{"formula": "H-passivated Ge(100)-2×1 surface (one H per dimer atom) relative to amorphous SiO₂ with 4.1 OH groups per nm²", "case": "initial uptake of methylsilane with no inhibitor, precursor partial pressure 10 Pa", "xc": "transition-state theory on ωB97M-V//r²SCAN+rVV10 (no better than guessing on published processes)", "remark": "r2SCAN+rVV10 missed its lab check on sticking probabilities; first steps on ideal surfaces, not a film's selectivity; one patch of a glass that a learned potential made; the slab has a lower form; this approach missed its lab check on selectivity", "log10 of the ratio of the uptake rate on H-terminated Ge to that on SiO₂ at 400 °C": -4.2, "log10 of the ratio of the uptake rate on H-terminated Ge to that on SiO₂ at 500 °C": -3.5, "log10 of the ratio of the uptake rate on H-terminated Ge to that on SiO₂ at 600 °C": -3.0}